compound  space group  functional  formation energy [eV per atom]  measured
tetragonal platinum(II) oxide  -  r²SCAN  -0.4  formation enthalpy = -71.18 kJ/mol (298 K)
Li5Cr9Mo2O19  P1  r2SCAN+U  -2.3  -
RbBa2Ta3O10  I4mm  r²SCAN  -3.1  -
FrLiS  P213  r²SCAN  -1.3  -
PrThAsSe  R3m  r2SCAN+rVV10  -1.8  -
Ag3FeSc3RhO9  P3m1  r2SCAN+U  -2.2  -
Ti3Ta2S6  R-3m  r2SCAN+D3  -1.5  -
LiSr2AlSi2  Ibam  r²SCAN  -0.5  -
Be2MoI2Cl5  Pma2  r2SCAN+U  -1.2  -
AlHTe  P213  r²SCAN  -0.3  -
Ba4Cu3TeO12  R-3m  r²SCAN  -1.8  -
UTa4N5  R-3m  r²SCAN  -1.3  -
LiOsWO6  P-31c  r²SCAN  -1.8  -
Na2BaGe4  I-42m  r²SCAN  -0.3  -
Se2S10  Pnnm  r2SCAN+rVV10  0.0  -
Na3MnThCl9  R-3  r2SCAN+U+rVV10  -2.1  -